r²SCAN run on Pb at the fcc Au Σ9 (221)[1-10] symmetric tilt GB, solute concentration at the boundary of 1 atom/0.77 nm² (remark: this method missed its lab check) finished: lowest segregation energy, referenced to a substitutional site in bulk Au (negative values favour segregation) = -0.53 eV